compound & space group & case & method & minimum optical mode frequency at Γ from a machine-learning force field (MLFF, imaginary modes negative) [1/cm] & highest Γ-point phonon frequency without LO-TO splitting (machine-learning potential) [1/cm] & minimum phonon frequency over cell-doubling q-points with a machine-learned interatomic potential (negative values denote imaginary frequencies) [1/cm] & MLIP minimum phonon frequency ω_min (negative if imaginary, otherwise 0) [1/cm] & highest phonon wavenumber calculated with a machine-learning force field [1/cm] & ⟨ω_ph⟩ (ML potential) [1/cm] \\
\hline
trigonal Ho3N2 & P-3m1 & element: Ho & a learned potential, harmonic, on a structure that the potential relaxed and DFT didn't & 74 & 447 & 21 & 0 & 478 & 236 \\